Computed values

crystal, symmetry, theory, remark, energy with respect to the hexagonal close-packed structure [meV per atom]
xenon (Xe), No. 225, r2SCAN, doubtful: it includes the strain energy of another functional's geometry, 1.81